CHGNet 0.3.0 (machine-learned potential) gives MgTe2Zn in Pmc21 (-2.4% isotropic strain within the (100) plane) a volume of 31.4 Å3/atom.